Simulation summary

Within PBE0@PBE, orthorhombic Ge2N2O [Cmc21] (-1.5% [001] uniaxial strain) is found to have a computed E_gap of 5.13 eV.
MgZnSi2O6 [Cm] (-1% uniaxial strain along [010]) was studied in GGA-PBEsol, where its CBM effective mass equals 0.38 mₑ.
Within rev-vdW-DF2, monoclinic ReSnSe4 [P2/m] (at 1.5 gigapascals) is found to have a density of states N(E) averaged over approximately E_F ± 0.2 eV of 0.630 states/eV per atom and a largest single-site spin moment (m_max) of 0.000 μ_B.
In the lab, unstrained SiC (cubic, F-43m) shows a smallest direct gap of 6.0 eV (300 K). 2H-SiC (+1.5% equibiaxial strain in (10-10)) was studied in GW (G₀W₀@PBEsol), where its computed min. direct gap equals 4.913 eV.
Within GGA-PBEsol, rhombohedral NbTa2HfC4 [R3m] is found to have a density of states N(E) averaged over approximately E_F ± 0.2 eV of 0.292 states/eV per atom.
monoclinic HgInAsS3 [Cc] (+0.75% equibiaxial strain in (001)) was studied in GGA-PBE, where its cell volume per atom equals 26.7 A^3/atom.
hexagonal close-packed La was studied in LDA, where its wavenumber of the lowest-lying optical phonon at the Brillouin zone centre (negative if imaginary) equals 32.22 cm^-1.
Within GGA-PBE, tetragonal ordered W0.75Mo0.25O3 [P4] (remark: doubtful) is found to have a lattice parameter c of 8.122 Å.